Simulation summary

| crystal | system | functional | remark | quadrupole coupling C_Q of ¹⁷O [MHz] | field-gradient asymmetry η |
|---|---|---|---|---|---|
| amorphous phase of InGaZnO₄ (3 K/ps quench) | O atom (bonded to 1 Ga and 2 Zn at 1.82 to 1.96 Å), no defects, quench #1 | r2SCAN | such values missed their lab check; a learned potential made the glass | -4.33 | 0.64 |